| compound | system | method | remark | result |
|---|---|---|---|---|
| Ru(0001) with no preadsorbed species | band of the C-C stretch of CH3 bonded to C (one mode per cell) at the reacting site before the step Et* → CH2=CH2* + H* (earlier: Et is adsorbed alone), 1.0 nm² per periodic cell | rev-vdW-DF2 | not checked against measurements | infrared intensity (per cell, field normal to the surface) 1.3 km/mol |
| 4H-SiC | Ag-for-Si substitution (AgSi), 4H polytype, charge -1, spin 1, on the hexagonal site of Si, about C3v symmetry, nucleus: Si with 4 C at 1.81 to 1.90 Å, 3.31 Å from the atom with the most spin, mean of 3 alike | PBEsol on HSE06 geometries | - | net spin on the atom (in its Voronoi cell) 0.007 electrons |